Calculations on a (010)-oriented orthorhombic copper(II) sulfide surface (terminated by Cu over S, 2 Cu and 4 S) with DFT (r2SCAN) yield a WF of 5.09 eV.